crystal	space group	case	functional	remark	result
clean ruthenium (0001) surface	-	reaction RuO4 → RuO3* + O* at a full inhibitor layer of HCOOH (bound by HCOOH → CHO2* + ½ H2; 7.6 per nm²), less one molecule per cell,, 1.57 nm² cell, gas at 10 Pa	transition-state theory on optB88-vdW//r2SCAN+rVV10	not checked against measurements; its electronic state is in doubt; the inhibitors move aside, over an unknown barrier; with estimated vibrations	Arrhenius activation energy of the reaction from the adsorbed state (250 °C) 1.11 eV; log10 of the rate constant of the reaction from the adsorbed state in s⁻¹ (250 °C) 2.5; log10 of the reverse rate constant in s⁻¹ (250 °C) 6.7; log10 of the forward rate per site in s⁻¹, ignoring the reverse reaction (250 °C) 2.5
electron-induced heterolytic cleavage OsH3 → OsH2⁺ + H⁻ in the gas phase	-	-	r2SCAN-D4//ωB97X-D3(BJ)	not checked against measurements	thermochemical threshold energy at 0 K 10.84 eV
HfF4 surface with (100) orientation	-	reaction Hf* + F* + Si(CH3)3(OCH3)(g) → Hf(OCH3)* + SiF(CH3)3(g) at a top Hf atom (originally bonded to 6 F), 1.52 nm² cell	RPBE//r2SCAN+rVV10	not checked against measurements	reaction energy of the ligand's uptake -0.47 eV
step NH* + O* → OH* + N* on the (321) facet of Mo	-	-	RPBE//rev-vdW-DF2	not checked against measurements	reaction energy (each species adsorbed separately) 0.38 eV
zircon (ZrSiO4)	-	V_Si, charge -1, spin 1/2, about C1 symmetry, nucleus: Zr with 8 O at 2.10 to 2.28 Å, 3.1 Å from the atom with the most spin	PBEsol on HSE06 geometries	the state is in doubt; the isotropic part is numerically unsure by about 3 MHz; the isotropic part lacks core polarization	isotropic ⁹¹Zr hyperfine coupling a 3.56 MHz
dried amorphous SiO2 with 1.4 × 10¹⁴ free OH/cm² and strained, exposed surface Si	-	inhibitor layer of butanethiol (bound by BuSH → C4H9S* + H*, opening a bond of the surface), 1.45 nm² cell	optB88-vdW//r2SCAN+rVV10	r2SCAN+rVV10 missed its lab check on layers' densities and losses; one more molecule would fit; one patch of a glass that a learned potential made; sensitive to the site; the slab has a lower form	saturation coverage (until sites run out or further molecules gain over 1.3 eV less than the first) 0.7 molecules per nm²
SnH(NH2)2 + NH2 dissociation channel of the isolated SnH(NH2)3 molecule	-	-	ωB97M-V//ωB97X-D3(BJ)	not checked against measurements	bond dissociation energy at 0 K 3.16 eV
a-InGaZnO4 obtained at a quenching rate of 3 K ps⁻¹	-	In atom (neighbours O at 2.08, 2.11, 2.21, 2.25, 2.42 and 2.46 Å; nearest metal Ga at 3.18 Å; 5.35 Å from the defect) at an O vacancy (charge +1; the missing O was bonded to 2 In, 1 Ga and 1 Zn; nearest metals Zn at 1.8 Å, In at 2.0 Å, Ga at 2.1 Å, In at 3.1 Å and Ga at 3.6 Å)	r2SCAN	not checked against measurements; a learned potential made the glass; it may ionize in a larger cell; this method's Ga and In couplings were 30 to 70% too small in two measured radicals; the isotropic part lacks core polarization; this form is never the stable one in HSE06	isotropic ¹¹⁵In hyperfine coupling 114 MHz; principal ¹¹⁵In hyperfine value (smallest in size) 112 MHz; principal ¹¹⁵In hyperfine value (middle in size) 113 MHz; principal ¹¹⁵In hyperfine value (largest in size) 117 MHz
aqueous conversion of [Pb(C2H7NO)(H2O)4]²⁺ (distorted pentagonal pyramidal, singlet, ligand bound by 1 alcohol OH and 1 amine N, protonated at coordinated alcohol O) to [Pb(C2H7NO)(H2O)3]²⁺ (square pyramidal, singlet, ligand bound by 1 alcohol OH and 1 amine N, protonated at coordinated alcohol O)	-	balanced by liquid water; ligand, in any protonation state: ethanolamine	LC-ωPBE-D3(BJ)/SMD//B3LYP-D4 with no outer waters	not checked against measurements	standard Gibbs energy change at 25 °C -6.5 kJ/mol
neutral Al atom interacting with a neutral Se atom in vacuum	-	lowest electronic state found	scalar-relativistic r2SCAN	the basis may hold a barely bound electron too tightly	highest occupied orbital energy (0.6 Å apart) -0.99 eV
H transfer to the surface, SiHOC(CH3)(CHC(CH3)(O))* → SiOC(CH3)(CHC(CH3)(O))* + H*, on Si-terminated NiSi2(111)	-	-	r2SCAN+rVV10//rev-vdW-DF2	the same calculation in rev-vdW-DF2 missed its lab check	activation barrier from the adsorbed reactant 0.84 eV
freestanding (001)-oriented ZrO2 thin film 6 cation layers thick, cut from the ferroelectric orthorhombic Pca2_1 phase	-	polar axis c, with 1 × (O replaced by NH) on each face per 27 Å² cell, faces named by its polarization as cut	r2SCAN+rVV10	not checked against measurements; the film left that phase as it relaxed, and what it became depends on the search	mean bond length of NH bound to 2 cations (at the polarization's negative face) 2.13 Å; mean Bader charge of NH bound to 2 cations (at the polarization's negative face) -1.17 e; mean bond length of O bound to 2 cations (at the polarization's negative face) 2.03 Å; mean Bader charge of O bound to 2 cations (at the polarization's negative face) -1.29 e; mean bond length of O bound to 3 cations (at the polarization's negative face) 2.06 Å; mean Bader charge of O bound to 3 cations (at the polarization's negative face) -1.29 e
the aqueous equilibrium [BF3(H2O)] + F⁻ ⇌ [BF4]⁻ + H2O	-	-	ωB97M-V/SMD//B3LYP-D4 with no outer waters	this method missed its lab check; the method's mean absolute error on like measurements is 8.1 log units	log10 of the binding constant at 25 °C 24.6; standard Gibbs energy of reaction at 25 °C -140.2 kJ/mol
tetragonal copper dialuminide	I4/mcm	free-standing 1.84 nm thick (110) film, 17 atomic layers, both faces Al-terminated and cut 1.35 Å above the next Al layer, 300 K, current along [001]	RPBE on rescaled r2SCAN geometries	not checked against measurements	ballistic conductance per width 21.0 G₀/nm; ballistic conductance per cross-sectional area 0.866 ×10¹⁵ S/m²; ratio to the bulk's ballistic conductance per area 0.767; ratio to the bulk's conductivity (at the same constant relaxation time) 0.570
gas-phase dissociative ionization e⁻ + Sn(OH)(dmamp) → Sn(OH)⁺ + dmamp + 2 e⁻	-	dmamp: 1-dimethylamino-2-methyl-2-propoxo	r2SCAN-D4//ωB97X-D3(BJ)	not checked against measurements	thermochemical threshold energy at 0 K 10.67 eV
S_Al substitution at the Σ3 (112)[1-10] STGB in CsCl-type RuAl	-	2.29 solute atoms per nm²	r2SCAN	-	shortest S-Ru distance 2.32 Å; shortest S-Al distance 2.82 Å; Bader charge of the S solute -0.65 e; expansion normal to the boundary, relative to the clean one 0.00 Å